anti-ThCr2Si2-type Gd2BiO2, ε_biax = +2% in the (001) plane by LDA (VWN) → magnetic moment per atom 2.79 μ_B/atom
Eu2Rh4AsP3 in Amm2 by PBEsol+SOC → magnetic moment per atom 1.33 μ_B/atom
HfV2C in Cmmm, using the HfTi2C cell parameters by MVS → magnetic moment per atom 0.21 μ_B/atom
EuAg3Ga in I4mm by GGA-PBEsol → magnetic moment per atom 1.42 μ_B/atom
MnCo2Ge in Fm-3m, uniaxially strained by -0.8% along [111] by HSE → magnetic moment per atom 1.37 μ_B/atom; vs experimental value: unstrained MnCo2Ge (Fm-3m): saturation moment per atom 1.27 μB (magnetisation measurement)
TiV2S4Se2 in P-3m1 by vdW-DF2 → magnetic moment per atom 0.23 μ_B/atom
Hf4Fe in I4/m, at 6 GPa by GGA-PBEsol → magnetic moment per atom 0.04 μ_B/atom
FePt2Ni in P4/mmm, ε_biax = +0.5% in the (001) plane by HSE03 → magnetic moment per atom 1.42 μ_B/atom
Sr2CoZnO2Se2 in P3m1, uniaxially strained by -1% along [11-20] by BLYP (remark: not the ground state) → magnetic moment per atom 0.38 μ_B/atom
Pd4Ni in I4/mmm, +1% uniaxial strain along [110] by HSE → magnetic moment per atom 0.50 μ_B/atom
Cu3Rh2Pt in P3m1, using the Ru3Rh2Pt cell parameters by MS2 → magnetic moment per atom 0.19 μ_B/atom
Ti4Co3Cu in Pmmm, +4.5% shear, axes [100] and [010] by r2SCAN+rVV10 (remark: doubtful) → magnetic moment per atom 0.22 μ_B/atom
ZnMnF6 in R-3 by MVS → magnetic moment per atom 0.38 μ_B/atom; vs experimental value: saturation moment per atom 0.359 μB (LiSbF6 type, 4.2 K, magnetization vs 1/H)
La2CrCoO6 in R-3 by PBEsol+SOC → magnetic moment per atom 0.30 μ_B/atom
SnGeMnTe4 in Cm by rVV10 → magnetic moment per atom 0.54 μ_B/atom
CoPt4 in I4/mmm by DFT-LDA → magnetic moment per atom 0.53 μ_B/atom